r2SCAN+rVV10 gives Na1 Rb1 S3 Ti1 in Cmcm, orthorhombic an energy offset between the first and second valence bands of 0.00 eV. r2SCAN meta-GGA predicts that bismuth indate in R$\bar{3}$, rhombohedral has an energy offset between the first and second valence bands of 0.00 eV. r2SCAN+rVV10 predicts that C$_{9}$H$_{18}$O$_{5}$ in P2$_{1}$, monoclinic has an energy offset between the first and second valence bands of 0.01 eV. r2SCAN meta-GGA predicts that K1 Ni2 S3 in R$\bar{3}$m, rhombohedral has an energy offset between the first and second valence bands of 0.00 eV. r2SCAN+rVV10 predicts that Ge1 Pb2 S4 in P2$_{1}$/c, monoclinic has an energy offset between the first and second valence bands of 0.14 eV. r2SCAN meta-GGA gives Ba6 O5 Se1 in C2/m, monoclinic an energy offset between the first and second valence bands of 0.03 eV. r2SCAN+rVV10 gives UO2(O2)·4H2O in C2/c an energy offset between the first and second valence bands of 0.00 eV. r2SCAN+rVV10 predicts that Ga2 S4 Te1 in I4/m, tetragonal has an energy offset between the first and second valence bands of 1.10 eV.